Simulation summary

Within PBE0-D3(BJ)//ωB97X-D3(BJ), the gas-phase dissociation MoCl3(OtBu) → MoCl3 + OtBu (remark: not checked against measurements) is found to have a D_0 of 3.41 eV.

the removal of one bromine atom from an isolated WO2Br molecule to leave WO2 was studied in ωB97M-V//ωB97X-D3(BJ) (remark: not checked against measurements; spin-contaminated), where its D_0 equals 4.12 eV.